Computed values

underdense amorphous InGaZnO4 of density 5.24 g/cm³, Zn atom (bonded to 4 O at 1.90 to 2.30 Å), melt-quench model no. 6, without defects by LAK on r2SCAN geometries (remark: such values missed their lab check; a learned potential made the glass) -> nuclear quadrupole coupling constant C_Q of ⁶⁷Zn 37.5 MHz